1. zinc-blende ZnSe (F-43m), interstitial H, charge +1: HSE06 (remark: its small supercell probably lowers the symmetry; rough, as an atom is too loosely held to be harmonic) radial force constant of the shortest H–Se pair 20.5 eV/Å², radial force constant of the shortest H–Zn pair 0.0 eV/Å², H–Zn stretching force constant for the 2nd to 4th nearest Zn atoms 0.2 eV/Å²